DFT results

transition-state theory on HSE06-D3(BJ)//r2SCAN+rVV10 predicts that the reaction Si2H6(g) → SiH3* + SiH3* (dissociative adsorption) at two neighbouring atoms of a step's edge (bare Si and bare Si) on otherwise H-covered Si(001)-2×1 with unrebonded SB steps (4.73 nm² cell) (remark: r2SCAN+rVV10 missed its lab check on barriers; a spin crossing wasn't calculated; its electronic state is in doubt) has a log10 of the surface reaction rate constant in s⁻¹, starting from the adsorbed state, at 800 °C of 8.6 and a log10 of the surface reaction rate constant in s⁻¹, starting from the adsorbed state, at 1000 °C of 9.1.